Computed values

Q: What does r²SCAN give for InFe$_6$Y$_{12}$ in Im$\bar{3}$?
A: The electrons outside the atoms per formula unit is 0.78.